r2SCAN gives Th segregated at the Σ9 (221)[1-10] symmetric tilt grain boundary in fcc Ir (areal solute density 1/0.89 nm⁻²) (remark: not checked against measurements) a FS segregation energy with the solute staying at the site exposed by cleavage, substitutional site in bulk Ir as zero (negative = bound) of -4.40 eV.